Simulation summary

* amorphous indium zinc oxide with an atomic In:Zn ratio of 5:1, H atom (of a hydroxyl; nearest O at 1.018 and 1.55 Å; its O has In at 2.10 Å (which has 5 O), In at 2.23 Å (5 O), In at 2.36 Å (6 O)) at an O vacancy holding two H (charge +2; as one H on metal and a hydroxyl; the missing O was bonded to 2 In and 1 Zn; nearest metals Zn at 1.9 Å, In at 2.3 Å, In at 2.5 Å, Zn at 2.7 Å and In at 3.4 Å): LAK on r2SCAN geometries (remark: such values missed their lab check, which had only other elements; a learned potential made the glass) ²H quadrupole coupling constant C_Q 0.149 MHz, quadrupolar asymmetry 0.09
* amorphous In-Ga-Zn oxide (In:Ga:Zn = 3:2:1), H atom (neighbours Zn at 1.64 Å (which has 3 O), In at 1.86 Å (5 O); nearest O at 2.56 and 2.61 Å) at interstitial H (charge -1; as H on metal; nearest metals Zn at 1.6 Å, In at 1.9 Å, In at 2.8 Å, Ga at 3.1 Å and In at 3.4 Å): r²SCAN (remark: such values missed their lab check, which had only other elements; a learned potential made the glass; usually not the lowest form at this charge; includes a lasting rearrangement of the glass) ²H quadrupole coupling constant C_Q 0.086 MHz, quadrupolar asymmetry 0.12
* amorphous gallium zinc oxide with an atomic Ga:Zn ratio of 5:1, H atom (neighbours Ga at 1.69 Å (which has 4 O), Zn at 1.74 Å (4 O); nearest O at 2.44 and 2.53 Å) at an O vacancy holding two H (charge 0; as two H on metals; the missing O was bonded to 3 Ga; nearest metals Ga at 1.8 Å, Ga at 2.1 Å, Ga at 2.2 Å, Ga at 3.1 Å and Zn at 3.4 Å): HSE06 on r2SCAN geometries (remark: such values missed their lab check, which had only other elements; a learned potential made the glass) ²H quadrupole coupling constant C_Q 0.047 MHz, quadrupolar asymmetry 0.82
* amorphous phase of In-Ga-Zn-O with 2:1:3 cation stoichiometry, H atom (neighbours Zn at 1.66 Å (which has 3 O), Zn at 1.69 Å (4 O); nearest O at 2.54 and 2.79 Å) at interstitial H (charge -1; as H on metal; nearest metals Zn at 1.7 Å, Zn at 1.7 Å, Zn at 2.6 Å, Zn at 2.7 Å and Zn at 3.0 Å): r²SCAN (remark: such values missed their lab check, which had only other elements; a learned potential made the glass; usually not the lowest form at this charge; includes a lasting rearrangement of the glass) ²H quadrupole coupling constant C_Q 0.057 MHz, quadrupolar asymmetry 0.59
* amorphous indium gallium oxide with an atomic In:Ga ratio of 2:1, H atom (neighbours In at 1.79 Å (which has 5 O), In at 1.80 Å (5 O); nearest O at 2.39 and 2.53 Å) at interstitial H (charge -1; as H on metal; nearest metals In at 1.8 Å, In at 1.8 Å, Ga at 3.0 Å, Ga at 3.1 Å and In at 3.3 Å): HSE06 on r2SCAN geometries (remark: such values missed their lab check, which had only other elements; a learned potential made the glass; usually not the lowest form at this charge) ²H quadrupole coupling constant C_Q 0.090 MHz, quadrupolar asymmetry 0.15